Within r²SCAN+rVV10, HNMe2 adsorbed on Ge(111), with one H on each top Ge atom (coverage 0.80 per nm², intact) is found to have a closest nonbonded contact between adsorbate N and surface H of 2.62 angstrom.